Simulation summary

We ran a dielectric-dependent hybrid with spin–orbit coupling on BaHf0.75Ti0.25O3/BaSnO3 on BaSn0.75Ge0.25O3(001) and found that its valence-band offset (first layer minus the second layer) is 0.271 eV, its calculated Eg(first layer) is 4.50 eV and its calculated Eg(second layer) is 3.30 eV.
We ran a dielectric-dependent hybrid with spin–orbit coupling on the interface of β-AlIn0.5Ga0.5O3 with β-(Al0.375Ga0.625)2O3 grown on β-Al0.5Ga1.5O3(001) (remark: this method failed a lab check: barrier for holes) and found that its valence-band offset (first layer minus the second layer) is 0.193 eV.
When the interface of In0.75Al0.25P0.9375Sb0.0625 with Cd0.375Mg0.625S0.875Te0.125 grown on InP0.9375Sb0.0625(110) is calculated with HSE06 with spin–orbit coupling, the valence-band offset (first layer minus the second layer) is 0.768 eV, the calculated Eg(first layer) is 1.36 eV and the calculated Eg(second layer) is 2.27 eV.
We ran HSE06 with spin–orbit coupling on In0.25Al0.3125Ga0.4375N/GaN on GaN(10−10) (remark: this method failed a lab check: barrier for holes) and found that its valence-band offset (first layer minus the second layer) is -0.0748 eV.
When MgS0.5Se0.25Te0.25/InP on InP(110) is calculated with HSE06 with spin–orbit coupling, the valence-band offset (first layer minus the second layer) is -0.812 eV, the calculated Eg(first layer) is 3.06 eV and the calculated Eg(second layer) is 1.38 eV.
We ran a dielectric-dependent hybrid with spin–orbit coupling on the interface of β-Al0.5In0.25Ga1.25O3 with β-Ga2O3 grown on β-Ga2O3(010) (remark: this method failed a lab check: barrier for holes) and found that its valence-band offset (first layer minus the second layer) is 0.0993 eV.
We ran a dielectric-dependent hybrid with spin–orbit coupling on the interface of NaNbO3 with LaAl0.5Sc0.5O3 grown on BaTiO3(001) and found that its valence-band offset (first layer minus the second layer) is 0.207 eV, its calculated Eg(first layer) is 3.14 eV and its calculated Eg(second layer) is 6.23 eV.
When the interface of SrSn0.25Ti0.75O3 with SrTiO3 grown on SrTiO3(001) is calculated with a dielectric-dependent hybrid with spin–orbit coupling, the valence-band offset (first layer minus the second layer) is -0.297 eV, the calculated Eg(first layer) is 3.81 eV and the calculated Eg(second layer) is 3.45 eV.
We ran HSE06 with spin–orbit coupling on the interface of In0.75Al0.25As0.3125P0.125Sb0.5625 with HgMgTe (Hg fraction 0.3125) grown on MgSe0.1875Te0.8125(110) and found that its valence-band offset (first layer minus the second layer) is 0.642 eV, its calculated Eg(first layer) is 0.211 eV and its calculated Eg(second layer) is 1.59 eV.
When the interface of In0.75Al0.25As0.3125P0.125Sb0.5625 with ZnMgTe (Zn fraction 0.3125) grown on In0.75Al0.25As0.3125P0.125Sb0.5625(110) is calculated with HSE06 with spin–orbit coupling, the valence-band offset (first layer minus the second layer) is 0.878 eV, the calculated Eg(first layer) is 0.552 eV and the calculated Eg(second layer) is 2.54 eV.
When the interface of KNb0.5Sb0.5O3 with KTaO3 grown on CaZrO3(001) is calculated with a dielectric-dependent hybrid with spin–orbit coupling, the valence-band offset (first layer minus the second layer) is -0.183 eV, the calculated Eg(first layer) is 4.33 eV and the calculated Eg(second layer) is 3.73 eV.
We ran a dielectric-dependent hybrid with spin–orbit coupling on the interface of β-(Al0.625Ga0.375)2O3 with β-Ga2O3 grown on β-Ga2O3(010) (remark: this method failed a lab check: barrier for holes) and found that its valence-band offset (first layer minus the second layer) is -0.0565 eV.
We ran HSE06 with spin–orbit coupling on GaN/In0.1875Al0.5Ga0.3125N on GaN(0001) (remark: this method failed a lab check: barrier for holes) and found that its valence-band offset (first layer minus the second layer) is 0.126 eV.
When the interface of Hg0.125Zn0.8125Mg0.0625Te with GaSb grown on GaSb(110) is calculated with HSE06 with spin–orbit coupling, the valence-band offset (first layer minus the second layer) is -0.653 eV, the calculated Eg(first layer) is 1.62 eV and the calculated Eg(second layer) is 0.593 eV.
When LaScO3/SrTiO3 on GdScO3(001) is calculated with a dielectric-dependent hybrid with spin–orbit coupling, the valence-band offset (first layer minus the second layer) is -0.264 eV, the calculated Eg(first layer) is 6.21 eV and the calculated Eg(second layer) is 3.40 eV.
When the interface of β-Al1.5In0.25Ga0.25O3 with β-AlGaO3 grown on β-Ga2O3(001) is calculated with a dielectric-dependent hybrid with spin–orbit coupling (remark: this method failed a lab check: barrier for holes), the valence-band offset (first layer minus the second layer) is -0.174 eV.
When the interface of β-AlGaO3 with β-(Al0.375Ga0.625)2O3 grown on β-AlGaO3(001) is calculated with a dielectric-dependent hybrid with spin–orbit coupling (remark: this method failed a lab check: barrier for holes), the valence-band offset (first layer minus the second layer) is -0.0741 eV.
When the interface of InPSb (Sb fraction 0.9375) with MgTe grown on MgTe(110) is calculated with HSE06 with spin–orbit coupling, the valence-band offset (first layer minus the second layer) is 1.56 eV, the calculated Eg(first layer) is 0.0630 eV and the calculated Eg(second layer) is 3.01 eV.
We ran a dielectric-dependent hybrid with spin–orbit coupling on β-AlIn0.5Ga0.5O3/β-Al0.25In0.5Ga1.25O3 on β-AlIn0.5Ga0.5O3(001) (remark: this method failed a lab check: barrier for holes) and found that its valence-band offset (first layer minus the second layer) is -0.206 eV.
We ran a dielectric-dependent hybrid with spin–orbit coupling on the interface of β-(Al0.75In0.25)2O3 with β-AlGaO3 grown on β-Ga2O3(−201) (remark: this method failed a lab check: barrier for holes) and found that its valence-band offset (first layer minus the second layer) is 0.129 eV.
When SrZrO3/PbZr0.75Ti0.25O3 on CaZrO3(001) is calculated with a dielectric-dependent hybrid with spin–orbit coupling, the valence-band offset (first layer minus the second layer) is -1.39 eV, the calculated Eg(first layer) is 5.87 eV and the calculated Eg(second layer) is 2.98 eV.
We ran a dielectric-dependent hybrid with spin–orbit coupling on the interface of β-AlGaO3 with β-AlIn0.25Ga0.75O3 grown on β-Ga2O3(001) (remark: this method failed a lab check: barrier for holes) and found that its valence-band offset (first layer minus the second layer) is 0.0386 eV.
When the interface of AlGaN (Al fraction 0.6875) with AlN grown on AlN(10−10) is calculated with HSE06 with spin–orbit coupling (remark: this method failed a lab check: barrier for holes), the valence-band offset (first layer minus the second layer) is 0.289 eV.
When the interface of AlN with AlGaN (Al fraction 0.5625) grown on GaN(0001) is calculated with HSE06 with spin–orbit coupling (remark: this method failed a lab check: barrier for holes), the valence-band offset (first layer minus the second layer) is -0.143 eV.